{"formula": "InAlB2P4", "sg": "Pm", "xc": "r2SCAN meta-GGA", "theoretical E_gap [eV]": 0.38}
{"formula": "MgSn2", "sg": "R32", "case": "constrained to the MgIn2 lattice", "xc": "DFT (PBEsol)", "theoretical E_gap [eV]": 0.00}
{"formula": "BaCaBiF", "sg": "P4/nmm", "xc": "r2SCAN meta-GGA", "theoretical E_gap [eV]": 1.32}
{"formula": "GaAl2P3", "sg": "I-4m2", "xc": "DFT (PBEsol)", "theoretical E_gap [eV]": 1.45}